First-principles data

Calculations on K₂Mg₂InCl₇ [I4/mmm] with HSE06 yield a calculated minimum direct band gap of 5.07 eV and a calculated electronic band gap E_g with SOC included of 4.96 eV.
Calculations on Ba₄PdRe₂O₁₂ [C2/m] with HSE06 yield a calculated energy gap of 2.51 eV.